Calculated properties

Compound & Symmetry & System & Theory & Remark & Result \\
\hline
reaction HI* → H* + I* on Al-terminated θ-CuAl2(001) precovered with 6.8 I per nm² & - & supercell area of 1.46 nm² & r²SCAN+rVV10//rev-vdW-DF2 & the same calculation in rev-vdW-DF2 missed its lab check on clean surfaces' barriers; the surface itself rearranges; the barrier may be too low, as DFT didn't follow the whole path & activation energy (E$_a$) relative to the adsorbed reactant state 0.75 eV; transition-state energy relative to the separately adsorbed products 1.10 eV; transition-state energy relative to the gas-phase reactant 0.47 eV \\
Si substituting for Mo at the coincidence interface of tetragonal MoSi2(110) with O-terminated α-quartz SiO2(0001) & - & one antisite atom per 1.59 nm², matched at 9:7 surface cells, rotated by 19°, SiO2 strained by 4.4% and 4% & RPBE & not checked against measurements; an idealized interface, with no sites tried inside the SiO2; the partner has distorted & energy of the solute at its most stable segregation site minus that on a substitutional site in bulk MoSi$_2$ -5.71 eV \\
PtAl & P2$_1$3 & free-standing (100) slab, 0.73 nm thick,, film of 6 atomic layers, two mixed Al/Pt surfaces cut 0.92 Å above the underlying Al/Pt layer, top surface covered with an ordered oxygen adlayer of 4.2 atoms nm⁻² & PBEsol on rescaled r²SCAN geometries & this method missed its lab check on elements' work functions & (Φ$_{top}$ + Φ$_{bottom}$)/2 4.96 eV \\
diamond cubic Si & - & nearest-neighbor Se$_{\mathrm{Si}}$–H$_{\mathrm{i}}$ pair, ground-state structure at each charge state q & DFT-HSE06 & - & min eig(P$_{ij}$), elastic dipole tensor, q = +1, E$_F$ − E$_{VBM}$ = 0 (positive for expansion) 4.0 eV; intermediate principal value of the elastic dipole tensor (positive = expansive) for charge state +1, Fermi level at the VBM 4.0 eV; maximum principal elastic dipole, charge +1, E$_F$ − E$_{VBM}$ = 0 (positive for expansion) 8.8 eV \\
amorphous Ga-Zn oxide (Ga:Zn = 1:2) & - & O atom (bonded to 1 Ga and 2 Zn; 3.86 Å from the defect) at interstitial H (charge -1; as a hydroxyl; nearest metals Zn at 2.4 Å, Zn at 2.4 Å, Ga at 2.5 Å, Zn at 2.9 Å and Zn at 3.1 Å) & DFT-r2SCAN & such values missed their lab check; a learned potential made the glass; metals trap two of the electrons, and in HSE06 such forms are almost never as stable as charge +1; includes a lasting rearrangement of the glass & ¹⁷O NMR quadrupolar coupling parameter C_Q 4.69 MHz; asymmetry parameter η of the electric field gradient tensor 0.56 \\
O-vacancy defect near the interface between Al$_2$O$_3$ and Ge(001) & - & a-Al$_2$O$_3$, 0.4 Å from interface 1 = upper Ge(001) surface in contact with Al$_2$O$_3$ & TASK & one site in one model; one charge is only metastable; includes a wider rearrangement of the stack; the carrier is trapped on other atoms nearby; its rebonding leaves an atom further out short of a bond; the same calculation in HSE06 missed its lab check & 0/-1 CTL with respect to the VBM of Ge 1.28 eV; 0/-2 CTL with respect to the VBM of Ge 0.88 eV \\
reaction RuCp2* → Ru(Cp)* + (Cp)* on Ru(10-11) & - & - & harmonic transition-state theory on r²SCAN+rVV10//rev-vdW-DF2 & the same calculation in rev-vdW-DF2 missed its lab check on barriers; the saddle is mainly another motion than the bond's breaking & log10 of the reaction probability per incident gas molecule at 300 °C -0.3 \\
initially bare Cu(111), then modified (added H: 9.1 per nm²) & - & recoil ejection of H from the surface, kick along the outward normal to the H atom, which has 3 H-Cu bonds to the surface and is outermost, 0.66 nm² cell at 0 K & r²SCAN molecular dynamics & not checked against measurements & outward kinetic energy of escaped hydrogen (estimated, 2.72 eV recoil) 0.07 eV; outward kinetic energy of escaped hydrogen (estimated, 3.992 eV recoil) 1.35 eV \\
bare InAs(110) & - & reaction H2O(g) → OH* + H* (dissociative adsorption; OH goes to the In atom and H to the As atom) at two bonded surface atoms (bare In and bare As), 1.57 nm² supercell & r²SCAN+rVV10 & not checked against measurements & adsorption energy before reaction (negative if bound) -0.88 eV; reaction energy ΔE, separated reactants → product 0.19 eV \\
Hf & P6$_3$/mmc & brittle cleavage parallel to the (10$\bar{1}$0) crystallographic plane, cut across the 1.84 Å interlayer gap & RPBE on rescaled r²SCAN geometries & not checked against measurements; may be of another magnetic state & relaxed cleavage energy (sum over both faces, 1×1 cell) 3.51 J m-2; rigid decohesion energy (sum over both surfaces, no relaxation) 3.56 J m-2; σ$_{max}$ of the rigid traction–separation curve (estimated at the r²SCAN peak position) 18.1 GPa \\
bare (110) surface of rutile SnO$_2$ & - & ligand transfer O* + BBr3 → O-BBr2* + Br*, which hands Br to a top Sn atom (originally bonded to 5 O), 1.29 nm² supercell & r²SCAN+rVV10 & not checked against measurements; no saddle was found; sensitive to the slab's thickness; the barrier from the intact adsorbed state is unknown & energy barrier from the start of the reaction path 0.00 eV \\
decomposition of adsorbed Ir(cyclo[CCHCHCHCH])(1,5-cyclooctadiene) to adsorbed Ir(1,5-cyclooctadiene) and adsorbed cyclo[CCHCHCHCH] on the (100) surface of iridium & - & cod: 1,5-cyclooctadiene & RPBE//rev-vdW-DF2 & an adsorbate's ring lies on the surface, and has nearly left its metal; only an estimate, as no saddle converged & activation energy (E$_a$) relative to the adsorbed reactant state 0.28 eV \\
bcc W & - & vacancy-mediated vanadium diffusion on the tungsten sublattice, path: the lowest for long-range travel & DFT-PBEsol & a rival form or path lies close; this method missed its lab check & lowest eigenvalue of the saddle-point elastic dipole tensor relative to the orientation-averaged ground state (positive for lattice expansion) -5.7 eV; middle eigenvalue of ΔP = P$_{saddle}$ − ⟨P$_{ground}$ state⟩, with ⟨ ⟩ the average over orientations (positive for lattice expansion) 4.4 eV; ΔP$_{max}$, largest principal elastic dipole of the transition state after subtracting the orientation-averaged ground-state dipole (positive for dilatation of the crystal) 4.5 eV \\
amorphous phase of MgSiO$_3$ & - & reaction Mg-O + NH3 → Mg-NH2 + H-O of one molecule with one Mg-O bond, for one 1.91 Å bond chosen for a low-energy transition state, attacked Mg bonded to 5 O, leaving O bonded to 1 Si and 2 Mg at 88° and 170° to that bond & r²SCAN+rVV10 & not checked against measurements; a learned potential made the glass; other bonds change too; the search is unsure in glasses with a metal & reactant complex energy with respect to the isolated molecule and the empty glass -1.22 eV \\
the reactant complex of the gas-phase oxidative addition CuCp + CH3CH2I → Cu(C2H5)CpI & - & singlet & PW6B95-D3(BJ)//ωB97X-D3(BJ) & not checked against measurements & enthalpy relative to the separated reactants at 298 K -109.3 kJ mol⁻¹ \\
A-La$_2$O$_3$ & - & nearest-neighbor Ge$_{\mathrm{La}}$–O$_{\mathrm{i}}$ pair, charge 0, spin 1/2, about C1 symmetry, nucleus: La with 7 O at 2.37 to 2.67 Å, 2.63 Å from the atom with the most spin & DFT-HSE06 & this charge is never the stable one; the isotropic part lacks core polarization & smallest-magnitude principal value of the ¹³⁹La hyperfine tensor -8.32 MHz; middle eigenvalue of the ¹³⁹La hyperfine interaction tensor (ordered by absolute value) -10.8 MHz; ¹³⁹La A-tensor principal component (largest in magnitude) -12.5 MHz \\